Simulation summary

compound  case  theory  remark  Zn 2p ΔBE due to the defect (initial state, single atom, r = 3.3 Å from the defect centre) [eV]  O 1s ΔBE due to the defect (initial state, single atom, r = 3.5 Å from the defect centre) [eV]  Al 2p ΔBE due to the defect (initial state, single atom, r = 3.6 Å from the defect centre) [eV]  O 1s ΔBE due to the defect (initial state, single atom, r = 3.7 Å from the defect centre) [eV]
amorphous Al2O3 on amorphous InGa3Zn2O8  N on O's site with added H (charge 0; 1.0 Å into the amorphous InGa3Zn2O8 from the interface; nearest its centre are H at 0.5 Å, N at 0.5 Å and Ga at 2.1 Å) in a stack  PBEsol on HSE06 geometries  atoms' shifts narrowly missed their lab check; one small model of the interface  0.06  0.09  0.00  0.03